formula, symmetry, system, functional, remark, result, experiment
NbW₃VC₅, P3m1, -, DFT-PBEsol, -, mean density of states in a window of roughly ±0.2 eV centred on EF 0.491 states/eV per atom; polycrystalline shear modulus in the Voigt-Reuss-Hill approximation 202.1 GPa; aggregate Young's modulus Y (VRH) 509.8 GPa; elastic stiffness c11 612.9 GPa; elastic stiffness c12 230.3 GPa; elastic stiffness c13 169.2 GPa, -
Zr₂Ru₃Sn, P3̄m1, -, r2SCAN-L, doubtful: it includes the strain energy of another functional's geometry, formation energy -0.63 eV per atom, -
Li₂TiCrS₄, P2/m, -, MACE-MPA-0 (machine-learned potential), -, volume per atom 16.2 Å³/atom, -
TaNbCu₂Si₄, P4mm, -, r2SCAN+SOC, -, formation energy -0.41 eV per atom, -
MgIrGa, I4mm, -, BLYP, without LO-TO splitting, highest-frequency Γ mode without LO–TO splitting 299 cm-1, -
IO₂F, Cc, -, HSE06+D3(BJ), doubtful: it relaxed to a cell whose proportions differ from the given one's by over 8%; without LO-TO splitting, highest-frequency Γ mode without LO–TO splitting 921 cm-1, -
Na₃Cu₂AuC₆, C2/m, -, DFT-PBEsol, -, mh* (harmonic average over directions) 1.331 mₑ; polycrystalline shear modulus in the Voigt-Reuss-Hill approximation 23.89 GPa; aggregate Young's modulus Y (VRH) 61.37 GPa; Γ-point frequency of the computational cell's topmost phonon branch 1977 cm-1; νH 0.284; polycrystalline longitudinal sound velocity 4.607 km/s, -
BaAg2Zn, R-3m, -, DFT-PBEsol, -, electrical resistivity at 300 K 19.9 μΩ-cm, -
BaBiPO₆, P312, -, DFT-PBEsol, -, polycrystalline shear modulus in the Voigt-Reuss-Hill approximation 41.01 GPa; aggregate Young's modulus Y (VRH) 108.3 GPa; elastic stiffness c11 206.8 GPa; elastic stiffness c12 110.0 GPa; elastic stiffness c13 51.59 GPa, -
Mg₂Rh₃In, Cmmm, -2.25% [100] uniaxial strain, DFT (LDA), -, mean density of states in a window of roughly ±0.2 eV centred on EF 0.406 states/eV per atom; elastic strain energy 4.997 meV per atom; uniaxial stress (tension positive) -4.751 GPa, -
Mg4Zn4S7Se, P3m1, -, PET-OMat-S (machine-learned potential), without LO-TO splitting, highest-frequency Γ mode without LO–TO splitting 391 cm-1, -
YInN₂, Pmn2₁, -, PET-MAD-S 1.6 (machine-learned potential), without LO-TO splitting, highest-frequency Γ mode without LO–TO splitting 568 cm-1, -
Sr₄Au₄In₃Ag, P1, -, DFT (r2SCAN), -, mean density of states in a window of roughly ±0.4 eV centred on EF 0.485 states/eV per atom; polycrystalline shear modulus in the Voigt-Reuss-Hill approximation 15.53 GPa; aggregate Young's modulus Y (VRH) 42.34 GPa; Γ-point frequency of the computational cell's topmost phonon branch 143.4 cm-1; ΔE_mix vs. C2/m SrAuAg and C2/m SrAuIn 9.806 meV per atom; νH 0.363, -
Al₂CTe, I4̄2d, -, ωB97X, -, calculated lowest direct band-gap energy E_dir 5.740 eV, -
NaCuC2, P4/mmm, -, HISS+SOC, -, lowest ω_opt(Γ) (< 0 if imaginary) 104.7 cm-1, -
La₂Pd₂SiAs, P6̄m2, at p = 2 GPa, PET-OMat-S (machine-learned potential), without LO-TO splitting, highest-frequency Γ mode without LO–TO splitting 274 cm-1, -
Ba4SbCl5, Immm, -, DFT-PBEsol, -, volume per atom 36.5 Å³/atom, -
elpasolite Cs₂KCuF₆, -, "-2.4% (111) biaxial strain, out-of-plane dimension fixed", PBEsol+DMFT, -, max. long-lived d moment (PM state) 1.790 Bohr magnetons; largest instantaneous d-electron local moment 1.838 Bohr magnetons, -
MgHf₃C₄, Pm3̄m, -, SCAN, -, formation energy -0.49 eV per atom, -
K2SnSeTe, P21/m, -, r2SCAN+rVV10, -, effective mass of electrons 0.35 mₑ, -
AgAuSn₂, P4/mmm, -, SCAN+rVV10, -, volume per atom 21.2 Å³/atom, -
BaLuCuSe₃, Cmcm, -, hybrid DFT (HSE06), -, calculated lowest direct band-gap energy E_dir 2.118 eV, -
inverse Heusler Fe₂CoGa, -, -, hybrid DFT (HSE06), -, magnetic moment per atom 1.90 μ_B/atom, "Fe2CoGa (L2_1, Fm-3m): saturation moment per atom 1.27 μB"
Zn3InAlSe6, R3, -, DFT (r2SCAN), -, effective mass of electrons 0.17 mₑ, -